Calculated properties

r2SCAN meta-GGA predicts that LiBa2Mg2N3 [P6_3/mmc, No. 194] has a magnetic moment of 0.00 μ_B/atom.